DFT results

crystal & case & theory & remark & NQCC C_Q for ¹⁷O [MHz] & asymmetry η$_Q$ of the quadrupole coupling tensor \\
\hline
amorphous gallium zinc oxide with an atomic Ga:Zn ratio of 2:1 & O atom (bonded to 2 Ga and 1 Zn at 1.85 to 1.96 Å), defect-free, melt-quenched sample 4 & r2SCAN & such values missed their lab check; a learned potential made the glass & 5.19 & 0.62 \\
amorphous In-Ga-Zn oxide (In:Ga:Zn = 1:2:1) & O atom (of a hydroxyl; neighbours Ga at 1.88 Å (which has 4 O), Zn at 2.07 Å (4 O); H at 0.969 Å; 0.97 Å from the defect) at interstitial H (charge -1; as a hydroxyl; nearest metals Ga at 2.4 Å, Zn at 2.6 Å, In at 3.0 Å, Ga at 3.1 Å and Ga at 3.5 Å) & LAK on r2SCAN geometries & such values missed their lab check; a learned potential made the glass; it may ionize in a larger cell; metals trap two of the electrons, and in HSE06 such forms are almost never as stable as charge +1; the sign means little, as η is near 1 & -7.01 & 0.77 \\
amorphous indium gallium oxide with an atomic In:Ga ratio of 1:5 & O atom (bonded to 1 In and 2 Ga at 1.86 to 2.22 Å), defect-free, melt-quenched sample 6 & r2SCAN & such values missed their lab check; a learned potential made the glass & 4.84 & 0.54 \\
amorphous indium gallium oxide with an atomic In:Ga ratio of 1:2 & O atom (neighbours Ga at 1.85 Å (which has 4 O), Ga at 1.92 Å (4 O), In at 2.11 Å (5 O); 2.26 Å from the defect) at an O vacancy (charge +2; the missing O was bonded to 1 In and 2 Ga; nearest metals Ga at 2.0 Å, Ga at 2.3 Å, In at 2.5 Å, Ga at 2.9 Å and Ga at 3.1 Å) & HSE06 on r2SCAN geometries & such values missed their lab check; a learned potential made the glass & 5.47 & 0.52 \\